First-principles data

## HfPb2Se4 (I4/mmm)
DFT (r2SCAN) results
remark: doubtful
hole effective mass (harmonic mean over directions): 0.182 m₀

## Ga2MgSe3Te (P1)
vdW-DF2 results
hole effective mass (harmonic mean over directions): 0.315 m₀

## Ca2Zn3SSe4 (R3m)
LDA+U results
hole effective mass (harmonic mean over directions): 0.485 m₀

## AlGaAg2O4 (Pmma)
SG4 results
remark: doubtful
hole effective mass (harmonic mean over directions): 1.565 m₀

## VGaO4 (Cmcm)
AM05 results
hole effective mass (harmonic mean over directions): 1.753 m₀

## ordered Sc0.6In0.4N (R-3m)
BLYP results
hole effective mass (harmonic mean over directions): 0.424 m₀

## Al3InAs2Sb2 (R3m)
r²SCAN+rVV10 results
hole effective mass (harmonic mean over directions): 0.195 m₀

## In2CdGeO6 (R-3)
SCAN results
hole effective mass (harmonic mean over directions): 1.630 m₀

## AlInZnO4 (Imma)
DFT (r2SCAN) results
remark: doubtful
hole effective mass (harmonic mean over directions): 1.550 m₀

## Ga2AgPTe2 (I-4m2)
rMGGAC results
remark: doubtful
hole effective mass (harmonic mean over directions): 0.301 m₀

## ordered In0.5Ga1.5Te5 (Cm)
r²SCAN+D3(BJ) results
remark: doubtful
hole effective mass (harmonic mean over directions): 0.431 m₀

## LaKO2 (P63/mmc)
DFT (LDA) results
hole effective mass (harmonic mean over directions): 1.617 m₀
Hill shear modulus: 35.59 GPa
polycrystalline Young's modulus (Hill): 92.60 GPa
C11: 173.6 GPa
C12: 66.89 GPa

## TlAuI2 (C2/m)
SCAN+rVV10 results
hole effective mass (harmonic mean over directions): 0.481 m₀

## Ga2CO (P-4m2)
DFT (PBEsol) results
hole effective mass (harmonic mean over directions): 0.530 m₀
Hill shear modulus: 85.69 GPa
polycrystalline Young's modulus (Hill): 216.0 GPa
C11: 311.4 GPa
C12: 62.02 GPa

## SnGe2SiO8 (C2/m)
MS-PBEl results
hole effective mass (harmonic mean over directions): 1.379 m₀

## ScYGe2O7 (C2)
mBEEF results
remark: doubtful
hole effective mass (harmonic mean over directions): 2.257 m₀

## BaB2HfO6 (R-3c)
r²SCAN+D3(BJ) results
hole effective mass (harmonic mean over directions): 4.489 m₀

## Al2GaB2P5 (R3m)
DFT (LDA) results
hole effective mass (harmonic mean over directions): 0.338 m₀

## NiSe6I2 (P-1)
MS1 results
remark: doubtful
hole effective mass (harmonic mean over directions): 1.326 m₀

## InIrNbLi (F-43m)
mBJ results
hole effective mass (harmonic mean over directions): 0.263 m₀

## KLiHgTe2 (I-4m2)
TASK results
hole effective mass (harmonic mean over directions): 0.303 m₀

## PtTiCa2O6 (I4/m)
SCAN+rVV10 results
remark: doubtful
hole effective mass (harmonic mean over directions): 1.893 m₀

## InLuF4 (C2/c)
DFT (PBEsol) results
hole effective mass (harmonic mean over directions): 1.120 m₀
Hill shear modulus: 15.92 GPa
polycrystalline Young's modulus (Hill): 36.17 GPa
Poisson's ratio (Voigt–Reuss–Hill average): 0.136
longitudinal sound speed in the polycrystalline material: 2.586 km/s

## SrLi4As2 (R-3m)
DFT (LDA) results
hole effective mass (harmonic mean over directions): 0.335 m₀